Calculated properties

r²SCAN predicts that CdGa2Se2Te2 (space group P1) has a formation energy of -0.60 eV per atom.
HSE predicts that As3Hf8Ni4P (space group Cm) has a volume of 16.8 Å³ per atom.
PBEsol+D3 gives Lu substituting for Ba (8-fold site) in Ba3In2O6 (space group I4/mmm) (1 in 9) (remark: doubtful: it includes the strain energy of another functional's geometry) a substitution energy of -1.15 eV.
GGA-PBEsol predicts that the NiPt8(0 0 1) surface (space group I4/mmm) (d_slab = 3.9 Å) has a work function of 5.77 eV.